* OH-terminated α-cristobalite SiO2(101) bearing 4.9 single Si–OH groups per square nanometer, C atom (in C7H9Ru; bonded to 3 H and C) of the adsorbed product of the step O-H* + Ru(EtCp)(dmpd) → O-Ru(EtCp)* + Hdmpd (dmpd = 2,4-dimethylpentadienyl), surface coverage 0.61 nm⁻²: PBEsol ΔSCF on r2SCAN+rVV10 geometries (remark: not checked against measurements; the product may have lower forms) core-level C 1s binding-energy shift (relative to C bonded to 3 H and C in gaseous Ru(EtCp)(dmpd), 1.52 Å from its heavy neighbour) -0.12 eV
* the reaction SiHI* → SiI* + H* on Si-terminated IrSi(011) (axes b < a < c): r2SCAN+rVV10//rev-vdW-DF2 (remark: the same calculation in rev-vdW-DF2 missed its lab check; the saddle has no imaginary mode on a rigid slab) energy barrier for the surface reaction from the adsorbed initial state 0.50 eV
* aqueous Si–F bond cleavage in Si(OH)F2-F by H2O with the assistance of HF, extra explicit waters: 3, etchant: 1 M, mechanism: associative: ωB97M-V/SMD//B3LYP-D4 (remark: this method missed its lab check) electronic energy of the post-reactive complex measured from the reactants at infinite separation -29.8 kJ mol⁻¹
* Si-I, substitutional Nb atom, charge 0, spin 1/2, about D2d symmetry, nucleus: Si with 4 Si at 2.35 to 2.36 Å, 4.5 Å from the atom with the most spin, mean of 4 alike: PBEsol on HSE06 geometries atomic spin population (Voronoi partitioning) 0.004 electrons